Computed values

Crystal	Space group	Theory	Remark	Formation energy from the elements [eV/atom]
tetragonal perovskite RuSrO$_{3}$	I4/mcm	DFT-PBEsol	doubtful: it includes the strain energy of another functional's geometry	-1.86
tetragonal SnRuSr$_{2}$O$_{6}$	P4/mmm	SCAN	doubtful: it includes the strain energy of another functional's geometry	-2.23